Simulation summary

compound	space group	functional	bulk modulus B [GPa]
Rb₈Hg₄InVSi₂Te₁₆	P4̄2m	r2SCAN+rVV10	21